Simulation summary

When P on S's site in K3NbS4 [Pnma] is calculated with r2SCAN+rVV10, the room-temperature width of the acceptor's emission band is 0.39 eV. When Se on Br's site in MgInBr3 [Pnma] is calculated with r2SCAN+rVV10, the room-temperature width of the acceptor's emission band is 0.51 eV and the defect's Huang-Rhys factor is 50.0.